Simulation summary

[PBE] 6H-ZnS, neutral sulfur vacancy (site 2 of 3), 36-atom supercell: avg. 1NN radial relaxation around the defect (+ outward, − inward) = -0.154 Å, greatest distance moved by any host atom = 0.776 Å
[r²SCAN] CaCN2 (R-3m, #166), neutral carbon vacancy, 52-atom supercell: avg. 1NN radial relaxation around the defect (+ outward, − inward) = -0.587 Å, greatest distance moved by any host atom = 0.587 Å
[PBEsol] Hg4TeS3 (P-43m), neutral Hg vacancy, 32-atom cell: avg. 1NN radial relaxation around the defect (+ outward, − inward) = -0.213 Å, greatest distance moved by any host atom = 0.608 Å
[PBE] MgAl2O4 spinel, neutral oxygen vacancy, 28-atom supercell: avg. 1NN radial relaxation around the defect (+ outward, − inward) = -0.047 Å, greatest distance moved by any host atom = 0.184 Å
[PBEsol] Pd3Ru (P63/mmc, #194), neutral palladium antisite on the ruthenium site, 24-atom supercell: avg. 1NN radial relaxation around the defect (+ outward, − inward) = 0.024 Å, greatest distance moved by any host atom = 0.026 Å
[LDA] fluorite-type CoSi2 (Fm-3m), neutral Si vacancy, 24-atom cell: avg. 1NN radial relaxation around the defect (+ outward, − inward) = -0.005 Å, greatest distance moved by any host atom = 0.008 Å
[r²SCAN] ScInN2 (P-1), neutral N vacancy (next to 4 In and 2 Sc), 24-atom cell: avg. 1NN radial relaxation around the defect (+ outward, − inward) = -0.003 Å, greatest distance moved by any host atom = 0.152 Å
[PBEsol] RuB2-type OsB2, neutral osmium vacancy, 24-atom supercell: avg. 1NN radial relaxation around the defect (+ outward, − inward) = -0.081 Å, greatest distance moved by any host atom = 0.135 Å
[r²SCAN] RuCuAl4 (R-3m, #166), neutral ruthenium vacancy, 24-atom supercell: avg. 1NN radial relaxation around the defect (+ outward, − inward) = 0.030 Å, greatest distance moved by any host atom = 0.035 Å
[r²SCAN] chalcopyrite ZnGeP2 (I-42d), neutral Ge-on-P antisite, 40-atom cell: avg. 1NN radial relaxation around the defect (+ outward, − inward) = 0.064 Å, greatest distance moved by any host atom = 0.120 Å
[LDA] CoAl2O4 spinel, neutral oxygen vacancy, 28-atom supercell: avg. 1NN radial relaxation around the defect (+ outward, − inward) = -0.050 Å, greatest distance moved by any host atom = 0.271 Å
[PBE] CdZnS2 (Pm, #6), neutral zinc antisite on the sulfur site (site 5 of 6), 24-atom supercell: avg. 1NN radial relaxation around the defect (+ outward, − inward) = 0.113 Å, greatest distance moved by any host atom = 0.132 Å